[TASK] O vacancy with 2 N in place of 2 O beside it near the interface of SiO2 on the polar faces of GaN, 0.7 Å into the amorphous SiO2 from interface 1, the Ga face, (0001), of GaN against SiO2 (remark: one site in one model; a metastable level in HSE06; involves a charge at which two N have bonded as N2 or its anion; the defect moves or rebonds away from this site; includes a wider rearrangement of the stack; its depth differs with its charge; the same calculation in HSE06 missed its lab check): (+3/+2) charge transition level above the VBM of GaN = 1.04 eV